monoclinic hafnium(IV) oxide (P21/c, monoclinic), strontium incorporated on the hafnium sublattice paired with sulfur incorporated on the oxygen sublattice, charge state +2, at the O site coordinated by 3 Hf at 2.04–2.14 Å
functional: r²SCAN
Bader effective charge of an individual O atom at a distance of 4.1 Å from the defect center: -1.26 e
Bader effective charge of an individual O atom at a distance of 4.6 Å from the defect center: -1.34 e
Bader effective charge of an individual O atom at a distance of 5.6 Å from the defect center: -1.32 e